| Compound | System | Theory | Remark | Solution energy (taking up monoclinic TaON and giving off monoclinic HfO2) [eV per Ta] | ΔE_vac(doped) − ΔE_vac(undoped) with ΔE_vac taken as dopant-side face minus far face [eV] |
|---|---|---|---|---|---|
| a free-standing (-111) film of 6 cation layers cut from monoclinic (P21/c) HfO2 | bare, doped with 1 Ta for Hf and 1 N for O per 44 Å² cell, dopants in the outermost cation layer | r2SCAN on r2SCAN+rVV10 geometries | not checked against measurements | 0.051 | -0.28 |